DFT results

r2SCAN predicts that the (11-20) RbBa2PCl2 surface (P-6m2) (8.9 Å thick film) (remark: doubtful: it includes the strain energy of another functional's geometry) has a specific surface energy of 0.45 J m-2.

PET-OMat-S (machine-learned potential) gives the (11-20) surface of Zn3SSeTe (P3m1) (4.1 Å film) a specific surface energy of 0.17 J m-2.

r2SCAN gives the (010) IrPtSi2 surface (P2_1/m) (7.1 Å thick film) (remark: doubtful: it includes the strain energy of another functional's geometry) a specific surface energy of 2.07 J m-2.

PBE predicts that the (11-20) Ca2SbCl surface (P3m1) (4.6 Å thick film) (remark: doubtful: it includes the strain energy of another functional's geometry) has a specific surface energy of 0.42 J m-2.